First-principles data

| crystal | symmetry | case | method | remark | anisotropic component (A∥ − A_iso)/2 of the ⁹¹Zr hyperfine tensor [MHz] |
|---|---|---|---|---|---|
| HfZrO4 | Pc | interstitial N, polar orthorhombic phase, Hf and Zr in alternate (001) planes, charge -2, spin 1/2, about C1 symmetry, nucleus: Zr with 7 O at 2.08 to 2.49 Å and 1 N at 2.27 Å, 2.27 Å from the atom with the most spin | r2SCAN on HSE06 geometries | this charge is never the stable one; the isotropic part lacks core polarization; in a test radical the isotropic part was over 25% off the all-electron value | -1.75 |
| monoclinic ZrO2 | P21/c | As on O's site, charge +2, spin 1/2, on the O site with 3 Zr at a mean 2.09 Å, about C1 symmetry, nucleus: Zr with 6 O at 2.05 to 2.21 Å and 1 As at 2.58 Å, 2.58 Å from the atom with the most spin | PBEsol on HSE06 geometries | this charge is never the stable one; the isotropic part lacks core polarization | -5.56 |